Calculated properties

According to hybrid DFT (HSE06), Er2MoO6 in C2/c (remark: 4f levels left out) has a calculated bandgap energy of 3.30 eV.
At the hybrid DFT (HSE06) level, Sr3CaMnTi3O12 in Pma2 shows a calculated bandgap energy of 2.45 eV.